Simulation summary

When OsO4 [#121] is calculated with HSE06+D3 (remark: without LO-TO splitting), the maximum zone-center phonon frequency (no LO-TO splitting) is 1064 cm-1.